Relaxed structures from a DFT study of Re on Si's site at the perfect 60° dislocation in Si (Fd-3m)

They can include metastable forms and reference structures, such as a clean host or a free molecule. Learned potentials proposed many of the starting structures, and made any amorphous part.

The host after the guest has left (Si576), relaxed in r2SCAN:
576
Lattice="18.2425 -18.9558 -1.0481 21.6862 18.9558 0.6063 0 0 15.3992" pbc="T T T"
Si 17.619 -2.763 -0.057
Si 23.862 -0.374 -0.137
Si 26.004 0.5 -0.128
Si 19.824 -16.202 0.001
Si 22.109 -15.4 0.016
Si 15.47 -3.603 0.006
Si 22.114 -3.543 -0.022
Si 24.324 -2.713 0.005
Si 15.465 -15.435 0.06
Si 15.635 -13.081 0.122
Si 22.277 -13.03 0.066
Si 17.844 -12.25 0.08
Si 24.549 -12.264 0.11
Si 17.894 -9.888 0.1
Si 24.596 -9.867 0.11
Si 20.105 -9.079 0.079
Si 13.492 -6.848 0.136
Si 20.054 -6.714 0.052
Si 26.842 -6.631 0.132
Si 15.633 -5.958 0.082
Si 22.266 -5.91 0.055
Si 11.295 -3.183 0.138
Si 13.53 -9.171 0.16
Si 26.85 -9.061 0.173
Si 29.088 -5.737 0.201
Si 29.085 -3.277 0.166
Si 11.33 -9.922 0.317
Si 10.888 -0.935 0.329
Si 29 2.478 0.298
Si 31.495 -2.594 0.374
Si 9.127 -6.151 0.471
Si 38.784 -0.423 0.51
Si 31.998 -0.239 0.535
Si 6.913 -6.798 0.593
Si 9.141 -3.864 0.581
Si 34.357 0.428 0.558
Si 4.989 -2.753 0.748
Si 34.916 2.748 0.712
Si 30.891 3.733 0.699
Si 33.008 6.719 0.844
Si 30.795 6.029 0.927
Si 5.432 -0.415 0.963
Si 7.707 0.308 1.035
Si 1.139 0.412 0.968
Si 8.399 2.62 1.131
Si 28.601 9.85 1.123
Si 10.839 3.294 1.343
Si 10.84 5.75 1.298
Si 26.48 6.735 1.333
Si 13.085 9.071 1.321
Si 26.42 9.073 1.304
Si 24.307 13.051 1.341
Si 17.675 5.914 1.436
Si 24.308 5.922 1.395
Si 13.092 6.643 1.364
Si 19.888 6.709 1.433
Si 19.837 9.072 1.4
Si 15.341 9.871 1.378
Si 22.05 9.872 1.372
Si 22.097 12.231 1.391
Si 15.387 12.268 1.379
Si 17.662 13.027 1.414
Si 24.458 15.406 1.412
Si 15.617 2.726 1.5
Si 17.825 3.548 1.521
Si 24.478 3.574 1.504
Si 17.824 15.396 1.464
Si 20.112 16.189 1.472
Si 22.319 2.747 1.559
Si 13.967 -0.462 1.677
Si 20.523 -0.413 1.736
Si 16.104 0.387 1.669
Si 22.698 0.403 1.759
Si 18.759 -15.397 1.935
Si 18.751 -3.567 1.883
Si 14.368 -2.815 1.925
Si 20.935 -2.759 1.878
Si 27.172 -0.197 1.883
Si 16.521 -16.236 1.955
Si 18.934 -13.036 1.993
Si 21.173 -12.231 1.991
Si 21.227 -9.861 2.004
Si 16.797 -9.096 2.029
Si 23.466 -9.064 2.024
Si 16.737 -6.743 2.007
Si 23.43 -6.678 1.992
Si 18.92 -5.927 1.967
Si 25.667 -5.845 2.034
Si 12.357 -3.921 2.04
Si 25.562 -3.446 1.964
Si 27.816 -2.527 2.038
Si 14.58 -12.254 2.053
Si 14.613 -9.921 2.084
Si 27.974 -9.91 2.115
Si 30.226 -6.603 2.146
Si 12.425 -6.206 2.113
Si 32.514 -5.86 2.249
Si 10.228 -9.202 2.282
Si 32.628 -3.469 2.288
Si 34.977 -2.748 2.346
Si 28.784 1.436 2.299
Si 10.221 -6.895 2.351
Si 35.461 -0.412 2.427
Si 37.746 0.386 2.443
Si 5.866 -5.973 2.538
Si 8.122 -2.957 2.54
Si 31.081 0.798 2.502
Si 5.937 -3.646 2.639
Si 31.712 3.013 2.74
Si 33.933 3.645 2.655
Si 10.841 -0.906 2.774
Si 34.058 5.962 2.759
Si 2.185 -0.401 2.89
Si 4.474 0.404 2.93
Si 29.732 6.74 2.918
Si 8.564 -0.675 2.954
Si 4.954 2.742 2.988
Si 29.693 9.06 2.999
Si 7.3 3.468 3.057
Si 27.648 5.752 3.131
Si 7.421 5.861 3.092
Si 9.709 6.607 3.199
Si 11.961 9.916 3.227
Si 25.323 9.902 3.206
Si 25.352 12.235 3.247
Si 12.146 2.625 3.322
Si 14.283 5.882 3.309
Si 16.518 6.697 3.347
Si 23.197 6.717 3.313
Si 16.48 9.078 3.311
Si 23.142 9.071 3.286
Si 18.719 9.863 3.323
Si 18.771 12.231 3.334
Si 21.013 13.027 3.325
Si 27.742 3.322 3.411
Si 14.391 3.497 3.387
Si 21.008 5.914 3.362
Si 21.187 15.389 3.384
Si 23.432 16.215 3.362
Si 12.681 0.303 3.504
Si 18.986 2.749 3.468
Si 25.536 2.725 3.456
Si 21.17 3.556 3.455
Si 17.212 -0.423 3.637
Si 19.375 0.401 3.636
Si 23.811 -0.437 3.741
Si 19.822 -16.199 3.849
Si 22.09 -3.572 3.826
Si 11.216 -3.009 3.849
Si 17.63 -2.766 3.799
Si 25.948 0.412 3.769
Si 15.465 -15.43 3.884
Si 22.105 -15.394 3.863
Si 22.275 -13.026 3.914
Si 17.842 -12.254 3.926
Si 17.888 -9.894 3.947
Si 20.098 -9.089 3.927
Si 20.042 -6.727 3.897
Si 15.638 -5.957 3.937
Si 22.252 -5.932 3.903
Si 15.484 -3.602 3.851
Si 24.299 -2.76 3.86
Si 15.632 -13.077 3.958
Si 24.548 -12.26 3.956
Si 24.596 -9.865 3.957
Si 13.544 -9.183 4.043
Si 26.85 -9.062 4.02
Si 13.51 -6.873 4.042
Si 26.842 -6.633 3.98
Si 29.092 -5.741 4.044
Si 29.091 -3.284 4.01
Si 11.338 -9.906 4.184
Si 31.519 -2.618 4.211
Si 9.133 -6.116 4.302
Si 32.111 -0.288 4.295
Si 6.922 -6.789 4.421
Si 9.131 -3.814 4.4
Si 38.79 -0.428 4.355
Si 34.432 0.416 4.354
Si 34.919 2.746 4.536
Si 5.014 -2.752 4.61
Si 33.019 6.744 4.726
Si 1.124 0.415 4.807
Si 30.764 3.808 4.773
Si 5.534 -0.426 4.85
Si 30.802 6.096 4.854
Si 28.606 9.851 4.946
Si 7.878 0.289 4.97
Si 8.434 2.627 4.989
Si 26.488 6.708 5.018
Si 26.426 9.055 5.062
Si 10.856 3.302 5.2
Si 10.847 5.754 5.152
Si 24.311 5.92 5.224
Si 13.097 6.644 5.214
Si 13.088 9.071 5.17
Si 19.836 9.073 5.247
Si 15.343 9.871 5.227
Si 22.05 9.872 5.216
Si 22.099 12.234 5.238
Si 15.389 12.266 5.227
Si 24.31 13.055 5.189
Si 15.604 2.728 5.346
Si 24.435 3.572 5.342
Si 17.671 5.912 5.285
Si 19.885 6.708 5.281
Si 17.664 13.023 5.261
Si 17.829 15.39 5.309
Si 24.473 15.411 5.268
Si 20.113 16.186 5.317
Si 22.286 2.744 5.396
Si 17.818 3.544 5.37
Si 13.836 -0.501 5.499
Si 16.001 0.379 5.504
Si 28.719 2.959 5.456
Si 20.509 -0.42 5.588
Si 22.66 0.402 5.602
Si 18.752 -3.574 5.739
Si 20.933 -2.764 5.731
Si 27.231 -0.322 5.721
Si 16.509 -16.231 5.796
Si 18.754 -15.404 5.784
Si 18.93 -13.043 5.842
Si 21.169 -12.24 5.843
Si 23.413 -6.704 5.843
Si 18.926 -5.931 5.819
Si 12.289 -3.738 5.805
Si 25.531 -3.507 5.816
Si 14.375 -2.81 5.762
Si 14.602 -12.274 5.91
Si 14.632 -9.949 5.945
Si 21.218 -9.872 5.854
Si 16.803 -9.096 5.88
Si 23.456 -9.083 5.875
Si 16.743 -6.742 5.859
Si 12.386 -6.063 5.931
Si 25.648 -5.887 5.887
Si 27.78 -2.635 5.886
Si 27.976 -9.907 5.965
Si 30.229 -6.6 5.995
Si 10.241 -9.144 6.132
Si 32.52 -5.862 6.099
Si 32.645 -3.471 6.138
Si 10.221 -6.842 6.195
Si 34.992 -2.752 6.194
Si 35.482 -0.417 6.268
Si 37.762 0.385 6.291
Si 31.39 0.655 6.285
Si 5.885 -5.973 6.382
Si 8.185 -2.958 6.409
Si 5.981 -3.64 6.497
Si 29.104 0.853 6.461
Si 34.012 3.629 6.514
Si 31.827 2.943 6.605
Si 34.083 5.953 6.615
Si 2.166 -0.4 6.717
Si 4.436 0.415 6.737
Si 4.957 2.747 6.826
Si 29.706 6.861 6.797
Si 8.763 -0.73 6.91
Si 7.302 3.482 6.895
Si 7.421 5.871 6.936
Si 29.7 9.156 6.86
Si 27.502 6.181 7.027
Si 9.709 6.613 7.047
Si 25.342 9.869 7.018
Si 23.147 9.076 7.129
Si 11.963 9.918 7.076
Si 25.37 12.216 7.075
Si 12.149 2.598 7.183
Si 14.388 3.49 7.242
Si 27.536 3.909 7.163
Si 14.281 5.876 7.162
Si 21.016 5.917 7.206
Si 16.516 6.693 7.197
Si 23.207 6.725 7.151
Si 16.479 9.073 7.159
Si 18.719 9.86 7.172
Si 18.77 12.227 7.182
Si 21.011 13.024 7.172
Si 21.181 15.384 7.229
Si 23.419 16.216 7.202
Si 18.981 2.751 7.318
Si 25.538 2.791 7.278
Si 21.164 3.557 7.303
Si 12.748 0.283 7.428
Si 17.198 -0.418 7.459
Si 23.812 -0.399 7.548
Si 19.368 0.402 7.477
Si 25.954 0.447 7.549
Si 17.62 -2.759 7.644
Si 19.838 -16.206 7.692
Si 22.118 -15.403 7.711
Si 15.472 -3.596 7.707
Si 22.099 -3.557 7.677
Si 24.307 -2.736 7.705
Si 15.494 -15.431 7.751
Si 15.647 -13.08 7.82
Si 22.279 -13.033 7.765
Si 24.551 -12.267 7.81
Si 17.851 -12.249 7.778
Si 17.894 -9.889 7.799
Si 24.596 -9.872 7.81
Si 20.104 -9.083 7.779
Si 13.499 -6.83 7.837
Si 20.048 -6.72 7.751
Si 26.842 -6.642 7.833
Si 15.64 -5.948 7.783
Si 22.258 -5.922 7.754
Si 11.297 -3.175 7.837
Si 13.544 -9.148 7.863
Si 26.851 -9.068 7.873
Si 29.095 -5.749 7.899
Si 29.092 -3.296 7.861
Si 11.345 -9.877 8.026
Si 10.887 -0.928 8.028
Si 31.54 -2.626 8.065
Si 9.128 -6.138 8.169
Si 38.809 -0.431 8.21
Si 32.243 -0.321 8.195
Si 34.516 0.4 8.23
Si 6.912 -6.776 8.288
Si 9.143 -3.854 8.279
Si 4.988 -2.756 8.442
Si 34.96 2.737 8.407
Si 30.813 3.851 8.556
Si 33.033 6.774 8.56
Si 5.426 -0.417 8.661
Si 7.702 0.307 8.732
Si 1.155 0.405 8.668
Si 30.818 6.135 8.673
Si 8.397 2.619 8.83
Si 28.593 9.878 8.819
Si 29.049 0.9 8.896
Si 28.663 3.159 8.979
Si 10.839 3.294 9.043
Si 10.84 5.75 8.998
Si 26.413 6.866 8.979
Si 13.087 9.07 9.02
Si 26.386 9.169 8.973
Si 24.311 13.043 9.022
Si 17.676 5.92 9.134
Si 24.289 5.941 9.086
Si 13.093 6.642 9.063
Si 19.891 6.713 9.127
Si 19.839 9.077 9.096
Si 15.345 9.865 9.077
Si 22.053 9.876 9.063
Si 22.097 12.234 9.085
Si 15.393 12.258 9.076
Si 17.668 13.019 9.112
Si 24.458 15.401 9.102
Si 15.616 2.731 9.201
Si 22.283 2.754 9.248
Si 17.822 3.554 9.222
Si 24.428 3.586 9.184
Si 17.837 15.386 9.162
Si 20.123 16.183 9.17
Si 13.967 -0.453 9.381
Si 20.527 -0.408 9.441
Si 16.104 0.394 9.376
Si 27.174 -0.284 9.499
Si 22.701 0.415 9.456
Si 16.56 -16.242 9.637
Si 18.784 -15.4 9.626
Si 18.753 -3.564 9.585
Si 14.374 -2.803 9.627
Si 20.936 -2.755 9.58
Si 18.941 -13.038 9.691
Si 21.176 -12.235 9.691
Si 21.224 -9.866 9.703
Si 16.801 -9.094 9.729
Si 23.46 -9.074 9.724
Si 16.74 -6.74 9.708
Si 23.42 -6.694 9.691
Si 18.923 -5.924 9.668
Si 25.653 -5.875 9.733
Si 12.363 -3.903 9.742
Si 25.54 -3.489 9.66
Si 27.781 -2.598 9.722
Si 14.589 -12.257 9.751
Si 14.619 -9.92 9.783
Si 27.974 -9.914 9.817
Si 30.228 -6.609 9.848
Si 12.438 -6.184 9.814
Si 32.521 -5.88 9.95
Si 10.242 -9.154 9.987
Si 32.644 -3.497 9.987
Si 34.991 -2.764 10.045
Si 31.176 0.718 10.004
Si 10.232 -6.856 10.054
Si 35.518 -0.437 10.14
Si 5.863 -5.964 10.24
Si 8.121 -2.953 10.24
Si 37.784 0.378 10.151
Si 5.935 -3.638 10.34
Si 33.975 3.621 10.343
Si 31.768 2.955 10.427
Si 10.839 -0.897 10.473
Si 34.071 5.951 10.452
Si 2.182 -0.409 10.601
Si 4.472 0.399 10.635
Si 29.723 6.847 10.639
Si 8.561 -0.671 10.654
Si 4.951 2.739 10.69
Si 29.702 9.145 10.711
Si 7.298 3.465 10.758
Si 7.42 5.858 10.793
Si 27.594 3.824 10.885
Si 27.533 6.123 10.87
Si 9.708 6.604 10.9
Si 11.962 9.912 10.928
Si 25.306 9.937 10.911
Si 25.343 12.26 10.949
Si 12.146 2.629 11.025
Si 14.285 5.885 11.01
Si 16.521 6.699 11.049
Si 23.188 6.733 11.011
Si 16.483 9.08 11.014
Si 23.134 9.086 10.987
Si 18.724 9.863 11.026
Si 18.774 12.232 11.038
Si 21.017 13.026 11.027
Si 25.552 2.813 11.112
Si 14.392 3.501 11.09
Si 21.004 5.922 11.063
Si 21.188 15.387 11.09
Si 23.436 16.203 11.064
Si 12.679 0.308 11.206
Si 18.982 2.754 11.17
Si 21.161 3.564 11.156
Si 17.222 -0.417 11.341
Si 19.386 0.408 11.342
Si 23.913 -0.373 11.405
Si 26.076 0.504 11.416
Si 22.11 -3.543 11.526
Si 17.635 -2.76 11.501
Si 19.821 -16.202 11.555
Si 15.521 -15.432 11.562
Si 22.104 -15.396 11.568
Si 22.274 -13.028 11.616
Si 17.853 -12.248 11.623
Si 17.896 -9.886 11.647
Si 20.107 -9.078 11.627
Si 20.053 -6.712 11.598
Si 15.646 -5.949 11.638
Si 22.265 -5.911 11.603
Si 15.489 -3.595 11.552
Si 11.217 -2.998 11.552
Si 24.324 -2.72 11.553
Si 15.647 -13.076 11.653
Si 24.547 -12.262 11.658
Si 24.595 -9.867 11.659
Si 13.557 -9.17 11.741
Si 26.849 -9.065 11.722
Si 13.519 -6.862 11.741
Si 26.84 -6.637 11.68
Si 29.089 -5.745 11.745
Si 29.081 -3.291 11.7
Si 11.352 -9.885 11.878
Si 31.51 -2.641 11.891
Si 32.079 -0.317 11.925
Si 9.136 -6.099 12.009
Si 34.417 0.404 12.021
Si 6.923 -6.76 12.131
Si 9.133 -3.8 12.104
Si 38.778 -0.427 12.085
Si 35.001 2.721 12.192
Si 5.014 -2.753 12.316
Si 30.835 3.842 12.412
Si 33.042 6.769 12.408
Si 1.118 0.411 12.522
Si 30.831 6.126 12.52
Si 5.533 -0.427 12.556
Si 7.877 0.288 12.673
Si 8.432 2.626 12.692
Si 28.602 9.888 12.664
Si 28.681 3.143 12.753
Si 26.427 6.854 12.805
Si 26.397 9.163 12.81
Si 10.854 3.303 12.902
Si 10.847 5.755 12.853
Si 24.295 5.951 12.932
Si 13.097 6.645 12.916
Si 13.088 9.072 12.873
Si 15.344 9.872 12.933
Si 22.051 9.874 12.925
Si 22.098 12.235 12.945
Si 15.389 12.267 12.937
Si 24.312 13.049 12.909
Si 15.607 2.73 13.05
Si 24.439 3.601 13.029
Si 17.673 5.913 12.989
Si 19.888 6.708 12.988
Si 19.837 9.073 12.954
Si 17.664 13.024 12.968
Si 17.825 15.391 13.022
Si 24.474 15.406 12.98
Si 20.11 16.185 13.025
Si 22.296 2.759 13.089
Si 17.823 3.545 13.076
Si 13.837 -0.501 13.199
Si 16.002 0.38 13.204
Si 20.559 -0.404 13.28
Si 22.726 0.422 13.288
Si 18.763 -3.564 13.439
Si 20.946 -2.751 13.431
Si 27.238 -0.253 13.421
Si 16.499 -16.231 13.507
Si 18.748 -15.404 13.49
Si 18.928 -13.041 13.544
Si 21.169 -12.236 13.543
Si 23.424 -6.686 13.542
Si 18.933 -5.922 13.52
Si 12.29 -3.739 13.505
Si 25.553 -3.47 13.511
Si 14.375 -2.809 13.463
Si 14.613 -12.267 13.603
Si 14.64 -9.944 13.642
Si 21.222 -9.865 13.554
Si 16.81 -9.089 13.58
Si 23.461 -9.071 13.575
Si 16.75 -6.736 13.559
Si 12.388 -6.063 13.631
Si 25.659 -5.861 13.584
Si 27.803 -2.581 13.58
Si 27.974 -9.905 13.666
Si 30.224 -6.595 13.699
Si 10.245 -9.145 13.828
Si 32.511 -5.849 13.805
Si 32.62 -3.451 13.848
Si 29.085 1.111 13.78
Si 10.223 -6.843 13.895
Si 34.967 -2.742 13.9
Si 31.341 0.692 13.896
Si 35.386 -0.398 13.996
Si 37.704 0.392 14.007
Si 5.883 -5.969 14.098
Si 8.183 -2.957 14.115
Si 34.118 3.634 14.141
Si 5.981 -3.638 14.206
Si 31.962 2.943 14.19
Si 34.099 5.954 14.293
Si 2.166 -0.399 14.427
Si 4.436 0.415 14.443
Si 4.953 2.747 14.532
Si 29.724 6.856 14.473
Si 8.765 -0.731 14.613
Si 7.299 3.482 14.598
Si 7.42 5.871 14.638
Si 29.707 9.152 14.556
Si 27.559 3.898 14.66
Si 27.527 6.173 14.726
Si 9.708 6.614 14.749
Si 23.146 9.076 14.842
Si 11.961 9.921 14.778
Si 25.34 9.876 14.786
Si 25.369 12.221 14.812
Si 12.148 2.595 14.883
Si 14.388 3.488 14.943
Si 14.28 5.875 14.863
Si 21.018 5.913 14.917
Si 16.515 6.692 14.9
Si 23.205 6.724 14.871
Si 16.478 9.073 14.864
Si 18.718 9.86 14.877
Si 18.769 12.228 14.888
Si 21.009 13.024 14.878
Si 21.179 15.384 14.936
Si 23.418 16.217 14.91
Si 18.996 2.75 15.022
Si 25.554 2.822 14.955
Si 21.185 3.554 15.013
Si 12.747 0.279 15.128
Si 17.209 -0.42 15.151
Si 19.384 0.401 15.165
